Calculated properties

Crystal & Symmetry & Case & Theory & Ge s contribution to the monolayer valence band maximum [%] & Ge p-orbital character of the VBM in the freestanding monolayer [%] & S s contribution to the monolayer valence band maximum [%] & S p-orbital character of the VBM in the freestanding monolayer [%] & Se s contribution to the monolayer valence band maximum [%] & Se p-orbital character of the VBM in the freestanding monolayer [%] \\
\hline
Ge$_{8}$Se$_{7}$S & No. 2 & orbitals: Ge S Se & r2SCAN+rVV10 & 21 & 13 & 0.00 & 6 & 0.00 & 58 \\